First-principles data

When the (100) face of orthorhombic Y₂SeS₂ (space group Pnma, orthorhombic) is calculated with r²SCAN, the valence band maximum below the vacuum level is 5.80 eV.
We ran r2SCAN+rVV10 on monoclinic SbI (space group C2/m, monoclinic) and found that its cell volume per atom is 38.5 Å^3/atom.
When the (010) face of orthorhombic MoVHf (space group Imma, orthorhombic) is calculated with r²SCAN, the work function Φ is 3.86 eV.
When the (001) face of monoclinic AlMn₃Sc₂ (space group C2, monoclinic) is calculated with r²SCAN, the specific surface energy is 1.74 J/m².
When rhombohedral Ti₂MnMgO₆ (space group R3, rhombohedral) is calculated with r2SCANh, the r²SCANh bandgap Eg is 3.02 eV and the Eg,dir − Eg (r2SCANh) is 0.03 eV.
When ScNi4Cu (space group F-43m) is calculated with r²SCAN, the computed bandgap is 0.00 eV.
We ran r²SCAN on the (112̄0) face of trigonal Fe₃VSi₂ (space group P3̄m1, trigonal) and found that its specific surface energy is 2.13 J/m².
When orthorhombic ZnY₂Si₃ (space group Fddd, orthorhombic) is calculated with r²SCAN, the cell volume per atom is 19.0 Å^3/atom.